Formula	Symmetry	Case	Theory	Effective mass of electrons [mₑ]
rhombohedral CdZn<sub>3</sub>S<sub>2</sub>Se<sub>2</sub>	R3m	-	DFT-r2SCAN	0.15
WMoSSe3	P3m1	+1.5% biaxial strain in the (0001) plane	vdW-DF-C09	0.71
cubic Sc<sub>2</sub>Ti<sub>2</sub>O<sub>7</sub>	Fd-3m	using the Yb<sub>2</sub>Ti<sub>2</sub>O<sub>7</sub> cell parameters	DFT-PBEsol	1.16
trigonal CaMg<sub>2</sub>Bi<sub>2</sub>	P-3m1	-	DFT-PBE	0.03